Simulation summary

Calculations on a (0001)-oriented surface of V3MoN5 (space group P63mc) with DFT (r2SCAN) yield a specific surface energy of 2.14 J/m².
With r2SCAN+rVV10, we obtain for the (010) surface of YB3O6 (space group P21/c) a specific surface energy of 0.82 J/m².